Q: What does PBEsol ΔSCF on r2SCAN+rVV10 geometries give for an O atom (in Cl3OW; bonded to W) of reacted WOCl4 (split into Cl3OW (on O and Ru) and Cl (on Ru)) on Ru(0001), with a quarter layer of O in hcp hollows (2×2) (coverage 0.99 per nm²) (remark: not checked against measurements; other products may be lower)?
A: The O 1s BE shift (after adding the work function of the surface without adsorbates, reference: O attached to W in WOCl4 vapor) is -3.33 eV.

Q: What does r2SCAN ΔSCF on HSE06 geometries give for the mean line of the regular O atoms inside the amorphous SiO2 in a stack of amorphous HfO2 on an amorphous SiO2 substrate (structural model 2) (remark: one small model of the interface; includes this model's interface dipole)?
A: The ΔBE(O 1s) vs. the amorphous HfO2 interior mean is 1.92 eV.

Q: What does LAK ΔSCF on r2SCAN geometries give for an O atom (neighbours Ga at 1.80 Å (which has 4 O), Ga at 1.94 Å (5 O), Zn at 1.99 Å (3 O); 3.05 Å from the defect) at interstitial H (charge -1; as H on metal; nearest metals Zn at 1.7 Å, Zn at 1.8 Å, Zn at 3.5 Å, Ga at 3.6 Å and In at 3.7 Å) in amorphous InGaZnO4 of low density (5.24 g/cm³) (remark: not checked against measurements; a learned potential made the glass; usually not the lowest form at this charge; includes a lasting rearrangement of the glass; without the cell's charged background, about 0.2 eV higher per unit of positive charge)?
A: The O 1s core-level binding energy shift relative to the O average in the defect-free film is -0.27 eV.

Q: What does r2SCAN ΔSCF give for an O atom (of a hydroxyl; neighbours Ga at 1.90 Å (which has 4 O), Ga at 2.15 Å (5 O); H at 0.970 Å; 0.97 Å from the defect) at interstitial H (charge +1; as a hydroxyl; nearest metals Ga at 2.4 Å, Ga at 2.6 Å, Ga at 2.6 Å, Ga at 3.1 Å and Ga at 3.4 Å) in non-crystalline Ga2O3 (remark: a learned potential made the glass; includes a lasting rearrangement of the glass; without the cell's charged background, about 0.2 eV higher per unit of positive charge)?
A: The O 1s core-level binding energy shift relative to the O average in the defect-free film is 1.81 eV.

Q: What does r2SCAN ΔSCF give for an O atom (neighbours Ga at 1.81 Å (which has 4 O), Zn at 2.04 Å (4 O), Zn at 2.14 Å (4 O), In at 2.15 Å (6 O); 2.49 Å from the defect) at interstitial H (charge -1; as H on metal; nearest metals Zn at 1.7 Å, Zn at 1.7 Å, Ga at 2.5 Å, Zn at 3.0 Å and Ga at 3.2 Å) in amorphous In-Ga-Zn oxide (In:Ga:Zn = 1:1:2) (remark: not checked against measurements; a learned potential made the glass; usually not the lowest form at this charge; without the cell's charged background, about 0.2 eV higher per unit of positive charge)?
A: The O 1s core-level binding energy shift relative to the O average in the defect-free film is -0.17 eV.

Task: estimate the r2SCAN ΔSCF result for an O atom (bonded to 2 Hf at 1.95 to 1.96 Å with an angle of 141°; 4.5 Å into the amorphous HfO2 from the electrode's outer plane) in a stack of amorphous HfO2 between TiN(001) electrodes with 5.2 more O per nm² (remark: atoms' shifts narrowly missed their lab check; one small model of the interface; the stack has a lower, rebuilt form; the shift's zero is unsure by a few tenths of an eV).
Answer: ΔEB(O 1s) relative to the a-HfO2 average taken 3–5.5 Å from the metal electrode -0.61 eV

Q: What does HSE06 ΔSCF on r2SCAN geometries give for an O atom (neighbours Ga at 1.90 Å (which has 3 O), Ga at 1.93 Å (5 O), In at 2.32 Å (3 O), In at 2.33 Å (5 O); 2.24 Å from the defect) at an O vacancy holding one H (charge -1; as H on metal; the missing O was bonded to 2 In and 1 Ga; nearest metals Ga at 1.8 Å, In at 2.2 Å, In at 2.2 Å, Ga at 3.4 Å and In at 3.5 Å) in amorphous In-Ga-Zn-O (In:Ga:Zn = 2:3:1) (remark: not checked against measurements; a learned potential made the glass; it may ionize in a larger cell; metals trap two of the electrons, and in HSE06 such forms are almost never as stable as charge +1; includes a lasting rearrangement of the glass; without the cell's charged background, about 0.2 eV higher per unit of positive charge)?
A: The O 1s core-level binding energy shift relative to the O average in the defect-free film is 0.48 eV.

Task: estimate the r2SCAN ΔSCF on HSE06 geometries result for an O atom (bonded to 1 H at 0.96 Å, 1 Ga at 1.85 Å and 1 Zn at 2.16 Å; bonded to the added H; 0.8 Å into the amorphous InGa3Zn2O8 from the interface) at interstitial H (charge +1; 0.7 Å into the amorphous InGa3Zn2O8 from the interface) in a stack of amorphous InGa3Zn2O8 capped with amorphous Al2O3 (remark: atoms' shifts narrowly missed their lab check; one small model of the interface; includes a wider rearrangement of the stack).
Answer: O 1s core-level shift with respect to the mean binding energy in the interior of a-InGa3Zn2O8 without the defect 1.36 eV

Task: estimate the HSE06 ΔSCF result for an O atom (bonded to 1 Si at 1.60 Å and 1 Al at 1.71 Å with an angle of 119°; 3.6 Å from the defect's centre; 1.1 Å into the amorphous SiO2 from the interface) at interstitial H (charge -1; 1.5 Å into the amorphous Al2O3 from the interface) in a stack of amorphous Al2O3 on amorphous SiO2 (remark: atoms' shifts narrowly missed their lab check; one small model of the interface).
Answer: O 1s core-level shift relative to the same atom in the defect-free structure -0.61 eV

Q: What does r2SCAN ΔSCF give for an O atom (bonded to 5 Ti at 2.06 to 2.27 Å; 0.1 Å from the defect's centre; in the electrode's outer plane) at an N vacancy (in the electrode's outer plane) in a stack of TiN(001)–amorphous Al2O3–TiN(001) junction with O added at an areal density of 5.2 nm⁻² (remark: atoms' shifts narrowly missed their lab check; one small model of the interface; the stack has a lower, rebuilt form; includes a wider rearrangement of the stack; atoms move off their sites; the shift's zero is unsure by a few tenths of an eV)?
A: The O 1s CLS vs. the mean BE 3–5.5 Å from the metal in defect-free a-Al2O3 is -0.13 eV.

Q: What does HSE06 ΔSCF on r2SCAN geometries give for a vacancy of In in bixbyite In2O3 (Ia-3) (charge -3, on the In site with 6 O at 2.18 Å, atom: O with 3 In at 2.04 to 2.13 Å, 2.5 Å from the defect) (remark: such values missed their lab check)?
A: The O 1s core-level shift (CLS) referenced to the ideal bulk crystal is -1.81 eV.

Q: What does LAK ΔSCF on r2SCAN geometries give for an O atom (bonded to 1 Ti at 1.93 Å and 2 Zr at 2.04 to 2.17 Å; 1.9 Å into the monoclinic ZrO2(010) from the electrode's outer plane) in a stack of m-ZrO2(010) with TiN(001) top and bottom electrodes and 5.5 additional O atoms per nm² (remark: atoms' shifts narrowly missed their lab check; one small model of the interface; the shift's zero is unsure by a few tenths of an eV)?
A: The O 1s peak shift towards higher binding energy from the average position in monoclinic ZrO2(010) at 3 to 5.5 Å from the metal surface is -0.41 eV.